Computed values

Formula  Case  Method  Remark  Result
amorphous indium-gallium oxide (2:1 In:Ga)  In atom (with a share of the trapped electrons; neighbours O at 2.07, 2.12 and 2.21 Å; nearest metal Ga at 2.58 Å; 1.93 Å from the defect) at an O vacancy holding one H (charge -1; as H on metal; the missing O was bonded to 2 In and 2 Ga; nearest metals In at 1.9 Å, Ga at 1.9 Å, Ga at 2.1 Å, In at 2.6 Å and Ga at 3.5 Å)  r2SCAN meta-GGA  such values missed their lab check, which had only other elements; a learned potential made the glass; metals trap two of the electrons, and in HSE06 such forms are almost never as stable as charge +1  indium-115 quadrupolar coupling C_Q -426 MHz; asymmetry η_Q of the quadrupole coupling tensor 0.32
amorphous Ga₂O₃ (a-Ga₂O₃)  O atom (bonded to 3 Ga at 1.83 to 1.95 Å), pristine structure from quench run 6  HSE06 on r²SCAN geometries  such values missed their lab check; a learned potential made the glass  ¹⁷O C_Q 5.13 MHz
a-In–Ga–Zn–O with cation ratio In:Ga:Zn = 1:3:6  Zn atom (bonded to 4 O; 3.86 Å from the defect) at an O vacancy holding one H (charge -1; as H on metal; the missing O was bonded to 2 Ga and 2 Zn; nearest metals Zn at 1.8 Å, Zn at 2.2 Å, Ga at 2.7 Å, Ga at 3.1 Å and Ga at 3.4 Å)  r2SCAN meta-GGA  not checked against measurements; a learned potential made the glass; it may ionize in a larger cell; metals trap two of the electrons, and in HSE06 such forms are almost never as stable as charge +1; without the cell's charged background, about 0.2 eV higher per unit of positive charge; with the core hole its sign may differ  Zn 1s binding energy shift without final-state effects, relative to the Zn average in the defect-free film 0.28 eV; ΔE_B(Zn 1s, initial state) with respect to the same site in the defect-free cell 0.05 eV
a-SiO₂ surface at a coverage of 4.1 F nm⁻²  etch step (*O)SiF3 + HF(g) + H2O(g) → *OH + H2O(g) + SiF4(g) (HF breaking the last Si-O back bond, with H2O as the proton's relay; once the site has reacted with 1 HF), initial d(Si-F) = 1.56, 1.57, 1.57 Å and d(Si-O) = 1.61 Å at the reacting Si, 1.61 Å bond broken, cell area 1.45 nm²  RPBE//r²SCAN+rVV10  not checked against measurements; one patch of a glass that a learned potential made; one site of one small amorphous model; the surface is metastable, as it has a lower form  coadsorption energy E_coads of both reactant molecules (negative = bound) -0.15 eV; energy of the separated products relative to the separated reactants -0.62 eV; overall reaction energy at the best site identified (reactants and products both separated) -0.63 eV; final-state energy relative to the separated reactants (products still adsorbed) -0.68 eV; E_des (both gaseous products together) 0.06 eV